## Si in Fd-3m, Ti interstitial at the interstitial-type Frank partial dislocation, Burgers vector 1/3⟨111⟩, line along ⟨110⟩, fault plane (111), core structure: 5/7 ring, with every atom fourfold, one defect per 15.4 Å of line
r2SCAN meta-GGA results
remark: this method missed its lab check
defect–dislocation binding energy at EF = EV + 0.16 eV, positive for attraction: 0.61 eV
defect–dislocation binding energy at EF = EV + 0.42 eV, positive for attraction: 0.70 eV

## Mo in Im-3m, copper replacing molybdenum at the 71-degree mixed (1/2)⟨111⟩ dislocation, Burgers vector b = 1/2⟨111⟩, ξ = ⟨111⟩, glide on (110), linear defect density of 1 per 8.1 Å
GGA-PBEsol results
remark: the same calculation in r2SCAN missed its lab check in other metals
dislocation binding energy Eb (Eb > 0 means attraction): 1.03 eV

## Cu in Fm-3m, Nb on Cu's site at the 1/2⟨110⟩ edge dislocation, Burgers vector 1/2⟨110⟩, line along ⟨112⟩, glide plane (111), one defect per 8.7 Å of line
r²SCAN on PBEsol geometries results
remark: this method missed its lab check
dislocation binding energy Eb (Eb > 0 means attraction): 0.35 eV

## Rh in Fm-3m, Nb solute substituting for Rh at the 60° dislocation with Burgers vector 1/2⟨110⟩, Burgers vector b = 1/2⟨110⟩, ξ = ⟨110⟩, glide on (111), linear defect density of 1 per 8.0 Å
r²SCAN on PBEsol geometries results
remark: this method missed its lab check in other metals
dislocation binding energy Eb (Eb > 0 means attraction): 0.42 eV

## Ir in Fm-3m, Ir-site V impurity at the 60° dislocation (b = 1/2⟨110⟩), Burgers vector b = 1/2⟨110⟩, ξ = ⟨110⟩, glide on (111), linear defect density of 1 per 8.1 Å
GGA-PBEsol results
remark: the same calculation in r2SCAN missed its lab check in other metals
dislocation binding energy Eb (Eb > 0 means attraction): 0.21 eV

## GaN in P63mc, P on N's site at the threading mixed (a+c) dislocation, Burgers vector 1/3⟨11-23⟩, line along [0001], glide plane (1-100), lowest core structure found, one defect per 10.4 Å of line
r2SCAN meta-GGA results
remark: this method missed its lab check in Si; the core shifts or is rebuilt, so it depends on the defects' spacing; may not be converged with the cell's size
segregation energy to the dislocation for charge state 0, sign chosen so that positive means attraction: 3.04 eV
segregation energy to the dislocation for charge state +1, sign chosen so that positive means attraction: 3.93 eV

## Al in Fm-3m, Ni solute substituting for Al at the edge dislocation with Burgers vector 1/2⟨110⟩, Burgers vector b = 1/2⟨110⟩, ξ = ⟨112⟩, glide on (111), linear defect density of 1 per 9.8 Å
GGA-PBEsol results
remark: the same calculation in r2SCAN missed its lab check
dislocation binding energy Eb (Eb > 0 means attraction): 0.35 eV

## Ru in P63/mmc, substitutional Y on the Ru site at a prismatic ⟨a⟩ edge dislocation, slip vector 1/3⟨11-20⟩, slip plane (1-100), dislocation line parallel to [0001], linear defect density 1 per 8.5 Å
GGA-PBEsol results
remark: the same calculation in r2SCAN missed its lab check in other metals
dislocation binding energy Eb (Eb > 0 means attraction): 3.59 eV

## W in Im-3m, Pd solute substituting for W at the edge dislocation with Burgers vector 1/2⟨111⟩, Burgers vector b = 1/2⟨111⟩, ξ = ⟨112⟩, glide on (110), linear defect density of 1 per 7.7 Å
RPBE on PBEsol geometries results
remark: the same calculation in r2SCAN missed its lab check
dislocation binding energy Eb (Eb > 0 means attraction): 1.23 eV

## GaAs in F-43m, substitutional C on the As site at the As core of a Lomer dislocation, Burgers vector 1/2⟨110⟩, line along ⟨110⟩, glide plane (001), core structure: 5/7 ring, one defect per 16.0 Å of line
HSE06 on r²SCAN geometries results
remark: the same calculation in r2SCAN missed its lab check in Si; includes the potential of a charged line, which depends on the cell; the crystal between the cell's cores is strongly sheared
segregation energy to the dislocation for charge state -1, sign chosen so that positive means attraction: 1.47 eV

## SiC in P63mc, substitutional Ni on the Si site at the Si-core 90° Shockley partial in the basal plane, 4H polytype, Burgers vector 1/3⟨1-100⟩, line along ⟨11-20⟩, glide plane (0001), core structure: glide set, with the double-period reconstruction, one defect per 12.3 Å of line
r2SCAN meta-GGA results
remark: this method missed its lab check in Si
defect–dislocation binding energy at EF = EV + 0.48 eV, positive for attraction: 2.74 eV
defect–dislocation binding energy at EF = EV + 2.4 eV, positive for attraction: 1.67 eV

## Ge in Fd-3m, B on Ge's site at the 30° Shockley partial, Burgers vector 1/6⟨112⟩, line along ⟨110⟩, glide plane (111), core structure: glide set, with its core atoms paired along the line, one defect per 16.1 Å of line
r2SCAN meta-GGA results
remark: this method missed its lab check in Si
defect–dislocation binding energy at EF = EV + 0.09 eV, positive for attraction: 0.24 eV
defect–dislocation binding energy at EF = EV + 0.23 eV, positive for attraction: 0.24 eV

## Co in P63/mmc, Re at an Co lattice site, (0001)⟨11-20⟩ edge dislocation,, dislocation with 1/3⟨11-20⟩ Burgers vector on the (0001) slip plane, line parallel to ⟨1-100⟩, supercell length 8.7 Å per defect along the line
r²SCAN on RPBE geometries results
remark: this method missed its lab check in other metals; relaxed with another moment than this method's; this method wrongly puts fcc cobalt below hcp
dislocation binding energy Eb (Eb > 0 means attraction): 0.12 eV

## AlN in P63mc, Fe on Al's site at the threading edge (a-type) dislocation, Burgers vector 1/3⟨11-20⟩, line along [0001], glide plane (1-100), core structure: 4 ring, one defect per 10.0 Å of line
dielectric-dependent r²SCAN hybrid on r²SCAN geometries results
remark: the same calculation in r2SCAN missed its lab check in Si; the clean core has a lower form, which was corrected for; the core shifts or is rebuilt, so it depends on the defects' spacing
Eb to the dislocation (Eb > 0 attractive), EF at midgap, q_core = -1, q_bulk = 0: 1.04 eV